Calculated properties

## bare Cu(111) slab, surface Cu atom (bonded to 9 Cu, and to Si of the adsorbate; level with the adsorbate-free surface's top heavy atom; Cu-Cu 2.49 to 2.56 Å, Cu-adsorbate Si 2.33 Å) beside reacted SiH3(NiPr2) (split into C6H16NSi (on Cu) and H (on Cu)), adsorbate coverage of 1.14 per nm²
RPBE ΔSCF on r2SCAN+rVV10 geometries results
remark: its lab check passed, but had no case like this; other products may be lower
Cu 2p3/2 XPS peak position on a Fermi-referenced binding-energy scale calibrated with one measured line: 933.07 eV
Cu 2p3/2 binding energy shift relative to the substrate peak: 0.26 eV